DFT results

ordered Ba2SeBr0.5Cl1.5 (Cm); HISS; calculated Eg: 4.5 eV
PbSiTeO6 (P312); GGA-PBEsol; bulk modulus B0: 121 GPa
Sn2GeSi (Pmm2); mBEEF; density of electronic states g(E) within roughly 0.2 eV on either side of the Fermi level: 0.026 states/eV per atom
CuNb (Pmmn); r²SCAN; electrical resistivity at 300 K: 31 μΩ-cm
ordered CaTe0.6S0.2Se0.2 (Cm); SevenNet-0 (machine-learned potential) (remark: without LO-TO splitting); highest phonon wavenumber at q = 0 (without LO–TO splitting): 194 1/cm
MnTiBa2Se6 (P-3m1), +0.75% biaxial strain in the (0001) plane; GGA-PBEsol (remark: not the ground state); density of electronic states g(E) within roughly 0.2 eV on either side of the Fermi level: 0.335 states/eV per atom; electron spin polarization in an energy window around EF: -7.08 %; maximum atom-resolved spin moment: 2.689 μB; E(ε) − E(0): 0.768 meV per atom; average of the two in-plane principal stresses (tension taken as positive): 0.666 GPa
InSiTe3 (P-31m), -0.8% uniaxial strain along [1-100]; HSE06+D3 (remark: without LO-TO splitting); highest phonon wavenumber at q = 0 (without LO–TO splitting): 500 1/cm
Ca2LiPSe (P4/mmm), -3% biaxial strain in the (001) plane; GGA-PBEsol; volume per atom: 24 Å^3/atom